Within r2SCAN+rVV10, YInS3 [R3m, No. 160] is found to have a cell volume per atom of 25.3 Å³/atom.
Within GGA-PBE, InZrS2 [R-3m, No. 166] is found to have a theoretical bandgap of 0.00 eV.
Within Boltzmann equation in r2SCAN+rVV10, CsAgCdTe2 [P2_1/c, No. 14] (temperature: 300) is found to have a Tr(κ_L)/3 at 300 K from DFT (r2SCAN) and the Boltzmann transport equation of 0.37 W/(m·K), a lowest principal lattice thermal conductivity at 300 K from the phonon Boltzmann equation with r2SCAN force constants of 0.31 W/(m·K), a lattice thermal conductivity anisotropy ratio κ_max/κ_min at 300 K (BTE, r2SCAN) of 1.29, a mean relative phonon linewidth at 300 K (dispersion-corrected r2SCAN) of 6.5 % and an off-diagonal share of the phonon thermal conductivity at 300 K (r2SCAN including dispersion interactions) of 38 %.
Within r²SCAN, Li2MgIrSi [R3m, No. 160] is found to have a formation energy per atom of -0.48 eV atom⁻¹.
Within HSE06, PO2 [Cc] is found to have an ε_∞ of 2.47, a minimum optical phonon frequency at q = 0 of 67 cm⁻¹ and a highest Γ-point phonon frequency including LO–TO splitting of 1358 cm⁻¹.
Li2SeCl6 [P-31m, No. 162] was studied in time-dependent LDA, where its TDDFT principal electron energy-loss peak position equals 22.6 eV.
Within r2SCAN, of the electrons alone, at long wavelengths, LiMgVO4 [Cmcm, No. 63] is found to have a refractive index n of 1.804 and a birefringence of 0.071.
Sn3Te2I2 [R-3m, No. 166] was studied in HSE06, where its theoretical bandgap equals 0.86 eV.
Within r2SCAN+D4, Ta2O3(C2O4)2 [Cmmm, No. 65] is found to have a cell volume per atom of 14.4 Å³/atom.
NiAs-type TiSb was studied in r²SCAN, where its ρ equals 6.39 g/cm^3, its ΔE vs. competing phases equals -53 meV per atom and its E_coh equals 4.18 eV atom⁻¹.
PbIBr [P3m1, No. 156] was studied in rev-vdW-DF2, where its cell volume per atom equals 38.8 Å³/atom.
Within r²SCAN, ScCoGeH [P4/nmm, No. 129] is found to have a cell volume per atom of 12.1 Å³/atom.